1. monoclinic CsSbO2 [C2/c]: an independent-particle absorption spectrum (r2SCAN, shifted to HSE06's gap) (remark: by direct transitions alone, 0.05 eV above the indirect gap) threshold energy hν for an absorption coefficient of 1 per micron 3.47 eV
2. monoclinic Pd2BaS4 [P21/m]: r2SCAN+rVV10 with independent particles and HSE06's gap, where absorption reaches 1 per μm (remark: by direct transitions alone, 0.28 eV above the indirect gap) threshold energy hν for an absorption coefficient of 1 per micron 2.05 eV
3. Na16PdO7 [Fm-3m], gap: G0W0, wavelength: 589, thickness: 500: r2SCAN with independent particles and G0W0's gap, where absorption reaches 1 per μm (remark: by direct transitions alone, 0.10 eV above the indirect gap) threshold energy hν for an absorption coefficient of 1 per micron 2.94 eV
4. cubic InCdBr3 [Pm-3m], gap: HSE06, wavelength: 589, thickness: 500: r2SCAN with independent particles and HSE06's gap, where absorption reaches 1 per μm (remark: by direct transitions alone, 0.75 eV above the indirect gap) threshold energy hν for an absorption coefficient of 1 per micron 2.74 eV
5. cubic ZrIn2Cl6 [Fm-3m], gap: HSE06, wavelength: 589, thickness: 500: r2SCAN+rVV10 with independent particles and HSE06's gap, where absorption reaches 1 per μm (remark: by direct transitions alone, 0.50 eV above the indirect gap) threshold energy hν for an absorption coefficient of 1 per micron 4.17 eV
6. orthorhombic GeAs2 [Pmc21]: r2SCAN with independent particles and optB86b-vdW's gap, where absorption reaches 1 per μm (remark: by direct transitions alone, 0.24 eV above the indirect gap) threshold energy hν for an absorption coefficient of 1 per micron 1.09 eV
7. Cd2WS4Cl2 [C222]: r2SCAN+rVV10 with independent particles and HSE06's gap, where absorption reaches 1 per μm (remark: by direct transitions alone, 0.56 eV above the indirect gap) threshold energy hν for an absorption coefficient of 1 per micron 2.45 eV
8. monoclinic Sn2RbF5 [Cm]: an independent-particle absorption spectrum (r2SCAN+rVV10, shifted to HSE06's gap) (remark: by direct transitions alone, 0.52 eV above the indirect gap) threshold energy hν for an absorption coefficient of 1 per micron 3.35 eV
9. orthorhombic HgCa2As2 [Cmc21]: an independent-particle absorption spectrum (r2SCAN+rVV10, shifted to HSE06's gap) threshold energy hν for an absorption coefficient of 1 per micron 1.16 eV, ion-clamped dielectric constant within the independent-particle approximation (IPA) 11.01, spread in the absorption edge across light polarizations 0.21 eV, birefringence at a wavelength of 1310 nm 0.249, n at 1310 nm 3.51, calculated blueshift of the optical absorption onset from the electronic band gap 0.24 eV
10. vacancy-ordered double perovskite PdRb2Br6: an independent-particle absorption spectrum (r2SCAN, shifted to HSE06's gap) (remark: by direct transitions alone, 0.61 eV above the indirect gap) threshold energy hν for an absorption coefficient of 1 per micron 1.86 eV
11. Ca3Zn2As2H4 [I4/mmm]: r2SCAN with independent particles and r2SCAN's gap, where absorption reaches 1 per μm (remark: by direct transitions alone, 1.04 eV above the indirect gap) threshold energy hν for an absorption coefficient of 1 per micron 2.02 eV
12. CsSnI3 [P4/mbm]: r2SCAN+rVV10 with independent particles and HSE06's gap, where absorption reaches 1 per μm threshold energy hν for an absorption coefficient of 1 per micron 0.87 eV
13. K4SeS [P4/mmm]: r2SCAN with independent particles and HSE06's gap, where absorption reaches 1 per μm threshold energy hν for an absorption coefficient of 1 per micron 3.30 eV
14. rhombohedral As4Se5I2 [R-3m]: r2SCAN+rVV10 with independent particles and HSE06's gap, where absorption reaches 1 per μm (remark: by direct transitions alone, 0.44 eV above the indirect gap) threshold energy hν for an absorption coefficient of 1 per micron 1.35 eV
15. orthorhombic K2P2S6 [Immm]: r2SCAN+rVV10 with independent particles and HSE06's gap, where absorption reaches 1 per μm threshold energy hν for an absorption coefficient of 1 per micron 2.91 eV
16. RbYCdSe3 [Cmcm]: r2SCAN with independent particles and HSE06's gap, where absorption reaches 1 per μm threshold energy hν for an absorption coefficient of 1 per micron 3.10 eV
17. Hg2GeO4 [Fddd]: r2SCAN with independent particles and HSE06's gap, where absorption reaches 1 per μm (remark: by direct transitions alone, 0.37 eV above the indirect gap) threshold energy hν for an absorption coefficient of 1 per micron 2.85 eV
18. orthorhombic Sn2SeS [Pmn21]: r2SCAN with independent particles and vdW-DF3-opt2's gap, where absorption reaches 1 per μm (remark: by direct transitions alone, 0.40 eV above the indirect gap) threshold energy hν for an absorption coefficient of 1 per micron 0.98 eV
19. rhombohedral WNb2BaSe6 [R32]: r2SCAN+rVV10 with independent particles and r2SCAN+rVV10's gap, where absorption reaches 1 per μm (remark: by direct transitions alone, 0.11 eV above the indirect gap) threshold energy hν for an absorption coefficient of 1 per micron 1.30 eV
20. rhombohedral Pt2RbSe3 [R-3m]: r2SCAN+rVV10 with independent particles and r2SCAN+rVV10's gap, where absorption reaches 1 per μm threshold energy hν for an absorption coefficient of 1 per micron 1.26 eV
21. zinc-blende AlP [F-43m]: r2SCAN with independent particles and HSE06's gap, where absorption reaches 1 per μm (remark: by direct transitions alone, 1.92 eV above the indirect gap) threshold energy hν for an absorption coefficient of 1 per micron 4.21 eV
22. CaMgGe [P4/nmm], gap: HSE06, wavelength: 1064, thickness: 500: r2SCAN with independent particles and HSE06's gap, where absorption reaches 1 per μm (remark: by direct transitions alone, 0.17 eV above the indirect gap) threshold energy hν for an absorption coefficient of 1 per micron 0.66 eV
23. monoclinic Ga2Se2S [Cc]: r2SCAN+rVV10 with independent particles and r2SCAN+rVV10's gap, where absorption reaches 1 per μm threshold energy hν for an absorption coefficient of 1 per micron 2.25 eV
24. rhombohedral GaLuF6 [R-3], gap: HSE06, wavelength: 589, thickness: 500: r2SCAN with independent particles and HSE06's gap, where absorption reaches 1 per μm (remark: by direct transitions alone, 0.14 eV above the indirect gap) threshold energy hν for an absorption coefficient of 1 per micron 9.11 eV